Formula  System  Functional  Remark  Result
(CH3)3CNH2 adsorbed on Ru(0001) precovered with 3.1 Me-amd per nm²  1.59 nm² cell, Me-amd: N,N'-dimethylacetamidinate  rev-vdW-DF2  -  longest C-C bond length within the adsorbate 1.54 Å; C-N bond length within the adsorbate 1.48 Å
Ti(CH2)(CH3)Cp2 adsorbed on Si/Ti-terminated Ti5Si3(0001)  -  rev-vdW-DF2  a bond is so stretched that an adsorbate may be little more than its pieces; the program warned about an electronic state; an adsorbate's ring lies on the surface, and has nearly left its metal  longest C-C bond length within the adsorbate 1.55 Å
Ru(tmm)(CO)3 adsorbed on Al/Ru-terminated RuAl(110)  tmm: trimethylenemethane  rev-vdW-DF2  a pose with a barely broken bond is lower; some starts fell apart, so it may be short-lived  longest C-C bond length within the adsorbate 1.47 Å; longest C-O bond length within the adsorbate 1.25 Å